{"compound": "PbMn₄Se₂Te₃", "space_group": "I4̄m2", "method": "PBEsol", "average volume per atom [Å³ per atom]": 30}
{"compound": "Al₂Ga₂S₅Se", "space_group": "C2", "system": "under biaxial strain of -0.75% in the (001) plane", "method": "HSE06", "average volume per atom [Å³ per atom]": 18}